DFT results

According to DFT-r2SCAN, Ta3TiRu4Ni4Pt4 (Immm) has a density of states within about 0.4 eV of the Fermi energy of 0.705 states/eV per atom and an alloy formation enthalpy from the Pmmm parent compounds TaRuNiPt and TiRuNiPt of -4.954 meV atom⁻¹. At the optB88-vdW level, C_N in ordered Hf0.5Zr0.5N (P-6m2) (12.5% C-doped) shows a density of states within about 0.4 eV of the Fermi energy of 0.242 states/eV per atom. According to HSE12s, the (11-20) ZrNbRuC surface (P-6m2) (7.8 Å thick film) has an E_vac − E_F of 3.5 eV. At the DFT-PBEsol level, the (010) InSn5 surface (Cmmm) (14.4 Å thick film) (remark: doubtful) shows a specific surface energy of 0.5 J/m^2.